First-principles data

[r2SCAN] FeAu [P4/mmm]: volume = 15.1 Å³/atom
[r2SCAN] YFe2Co2 [I4/mmm, #139]: largest atomic moment = 2.81 μB, magnetisation = 1.19 T, size of the spin polarisation at Fermi level = 30 %, lead of parallel spins over the best other order = 82 meV per magnetic atom
[diffusion Monte Carlo on cohesion (with LDA's fixed nodes, against r2SCAN+rVV10)] zircon-type YAsO4 [I41/amd]: correction by diffusion Monte Carlo to the cohesive energy = -0.01 eV per atom
[HSEsol] Ag4ZrS4 [I-42m, #121]: calculated least direct gap = 2.76 eV, density = 5.33 g/cm³, energy above competing phases = 35 meV/atom